Computed values

Zr2Co2Sn (110) (Cmmm), 14.9 Å thick
functional: r²SCAN+rVV10
D(E) averaged from about 0.2 eV below to about 0.2 eV above EF: 0.864 states/eV per atom

Co2GaGe2 (0001) (P-3m1), 9.4 Å thick
functional: rMS-RPBEl
D(E) averaged from about 0.2 eV below to about 0.2 eV above EF: 0.553 states/eV per atom

Pd2AuBi4 (10-11) (R-3m), 7.8 Å thick
functional: HISS
D(E) averaged from about 0.2 eV below to about 0.2 eV above EF: 0.232 states/eV per atom

LaNi2GeN (100) (Cmcm), 7.3 Å thick
functional: hybrid DFT (HSE06)
D(E) averaged from about 0.2 eV below to about 0.2 eV above EF: 0.243 states/eV per atom

Sc2Ni3Zn (10-10) (P6_3/mmc), 12.9 Å thick
functional: DFT (PBEsol)
D(E) averaged from about 0.2 eV below to about 0.2 eV above EF: 0.706 states/eV per atom

NbVC (010) (C2/m), 6.0 Å thick
functional: hybrid DFT (HSE06)
D(E) averaged from about 0.2 eV below to about 0.2 eV above EF: 0.470 states/eV per atom

VRh3Ga2 (110) (P4/mmm), 6.0 Å thick
functional: DFT (r2SCAN)
D(E) averaged from about 0.2 eV below to about 0.2 eV above EF: 0.696 states/eV per atom

Ag3Cu2 (110) (I4/mmm), 7.9 Å thick
functional: DFT (PBEsol)
D(E) averaged from about 0.2 eV below to about 0.2 eV above EF: 0.281 states/eV per atom

TbRu2P2 (100) (I4/mmm), 6.0 Å thick
functional: DFT (PBEsol)
D(E) averaged from about 0.2 eV below to about 0.2 eV above EF: 1.774 states/eV per atom
near-EF spin polarization: -67.91 %
largest on-site spin moment: 5.883 Bohr magnetons

Ba2SrMg (P4/mmm), (110) surface, 9.2 Å film
functional: hybrid DFT (HSE06)
remark: doubtful
D(E) averaged from about 0.2 eV below to about 0.2 eV above EF: 1.266 states/eV per atom

FeCo2Pt5Ni2 (110) (P4/mmm), 5.7 Å thick
functional: hybrid DFT (HSE06)
remark: doubtful: the cells may be in different spin or electronic states, so their differences needn't come from the stated change
D(E) averaged from about 0.2 eV below to about 0.2 eV above EF: 0.347 states/eV per atom
near-EF spin polarization: -47.63 %
largest on-site spin moment: 3.628 Bohr magnetons

Ta4AlSi (100) (I422), 6.2 Å thick
functional: DFT (PBEsol)
D(E) averaged from about 0.2 eV below to about 0.2 eV above EF: 1.154 states/eV per atom